{"compound": "SiO2(101) (α-cristobalite, 4.9 single silanols/nm²)", "system": "band of the O-H stretch of hydrogen-bonded OH bonded to Si (mixed with the O-H stretch of weakly hydrogen-bonded OH bonded to Hf and Si; one mode per cell) at the reacting site after the step O-HfCl3* + Me2NNH2 → O-HfCl2(NHNMe2)* + HCl (earlier: HfCl4 binds at O-H and loses Cl as HCl), 1.6 nm² cell", "method": "r2SCAN+rVV10", "remark": "such values missed their lab check in r2SCAN+rVV10; the product may have lower forms; rough for a hydrogen-bonded group", "anharmonic wavenumber (Morse estimate) [cm-1]": 3450}